DFT results

Task: estimate the r²SCAN+U result for YBiCr2O6 [R3].
Answer: electric field gradient V_zz at Y 8.50 ×10²¹ V/m², EFG asymmetry parameter η at the Y site 0.00, electric field gradient V_zz at Bi 6.78 ×10²¹ V/m², EFG asymmetry parameter η at the Bi site 0.00, Bi NQCC (absolute value) 69.2 MHz and highest ν_NQR(Bi) 11.5 MHz

Q: What does r²SCAN+rVV10 give for lanthanum sulfide chloride [P21/c]?
A: The electric field gradient V_zz at La is 4.57 ×10²¹ V/m², the EFG asymmetry parameter η at the La site is 0.37, the La NQCC (absolute value) is 22.8 MHz, the highest ν_NQR(La) is 4.81 MHz, the electric field gradient V_zz at S is 0.59 ×10²¹ V/m² and the EFG asymmetry parameter η at the S site is 0.27.

Q: What does r²SCAN+U give for Sr4CuZnW2O12 [P4/m]?
A: The electric field gradient V_zz at Sr is -4.11 ×10²¹ V/m², the EFG asymmetry parameter η at the Sr site is 0.23, the Sr NQCC (absolute value) is 30.3 MHz, the highest ν_NQR(Sr) is 5.03 MHz, the electric field gradient V_zz at Cu is -25.3 ×10²¹ V/m² and the EFG asymmetry parameter η at the Cu site is 0.00.

Task: estimate the r²SCAN+rVV10 result for C16H8F6O2 [P21/c].
Answer: electric field gradient V_zz at O 14.7 ×10²¹ V/m², EFG asymmetry parameter η at the O site 0.86, O NQCC (absolute value) 9.12 MHz and highest ν_NQR(O) 2.47 MHz

Q: What does DFT-r2SCAN give for SrPbGeO4 [P212121]?
A: The electric field gradient V_zz at Sr is 5.70 ×10²¹ V/m², the EFG asymmetry parameter η at the Sr site is 0.18, the Sr NQCC (absolute value) is 42.0 MHz, the highest ν_NQR(Sr) is 6.99 MHz, the electric field gradient V_zz at Pb is -32.4 ×10²¹ V/m² and the EFG asymmetry parameter η at the Pb site is 0.40.

Task: estimate the r²SCAN+rVV10 result for silver gallium telluride [P-4m2].
Answer: electric field gradient V_zz at Te -35.7 ×10²¹ V/m² and EFG asymmetry parameter η at the Te site 0.64

Q: What does r²SCAN+rVV10 give for Ca2NiCu [R3m]?
A: The electric field gradient V_zz at Ni is 1.82 ×10²¹ V/m², the EFG asymmetry parameter η at the Ni site is 0.00, the Ni NQCC (absolute value) is 7.11 MHz, the highest ν_NQR(Ni) is 3.56 MHz, the electric field gradient V_zz at Cu is 3.56 ×10²¹ V/m² and the EFG asymmetry parameter η at the Cu site is 0.00.

Q: What does DFT-r2SCAN give for AgAsO2 [C2]?
A: The electric field gradient V_zz at Ag is -6.30 ×10²¹ V/m², the EFG asymmetry parameter η at the Ag site is 0.89, the electric field gradient V_zz at As is -26.6 ×10²¹ V/m², the EFG asymmetry parameter η at the As site is 0.52, the As NQCC (absolute value) is 200 MHz and the highest ν_NQR(As) is 104 MHz.

Q: What does DFT-r2SCAN give for La6Ga2C [P21/c]?
A: The electric field gradient V_zz at Ga is -4.85 ×10²¹ V/m², the EFG asymmetry parameter η at the Ga site is 0.47, the Ga NQCC (absolute value) is 20.0 MHz, the highest ν_NQR(Ga) is 10.4 MHz, the electric field gradient V_zz at C is 0.27 ×10²¹ V/m² and the EFG asymmetry parameter η at the C site is 0.97.

Q: What does DFT-r2SCAN give for Tb(CH3ON)2(HCO2)3 [C2]?
A: The electric field gradient V_zz at N is -5.34 ×10²¹ V/m², the EFG asymmetry parameter η at the N site is 0.25, the N NQCC (absolute value) is 2.64 MHz and the highest ν_NQR(N) is 2.14 MHz.

Task: estimate the r²SCAN+rVV10 result for Ba2HCl3 [Ibam].
Answer: electric field gradient V_zz at Ba -5.60 ×10²¹ V/m², EFG asymmetry parameter η at the Ba site 0.09, Ba NQCC (absolute value) 31.9 MHz, highest ν_NQR(Ba) 16.0 MHz, electric field gradient V_zz at H 0.039 ×10²¹ V/m² and EFG asymmetry parameter η at the H site 0.94

Task: estimate the r²SCAN+U result for LuMn2O5 [Pbam].
Answer: electric field gradient V_zz at Lu 10.9 ×10²¹ V/m², EFG asymmetry parameter η at the Lu site 0.87, Lu NQCC (absolute value) 922 MHz and highest ν_NQR(Lu) 182 MHz